Computed values

crystal, space group, system, theory, mean distance to the nearest neighbour [Å], distance between the film's outermost nuclei [Å], shortest distance between two atoms [Å]
ScIn2Al3N6, P31m, "(10-10) surface, 9.8 Å film", DFT (PBEsol), 1.915, 8.469, 1.805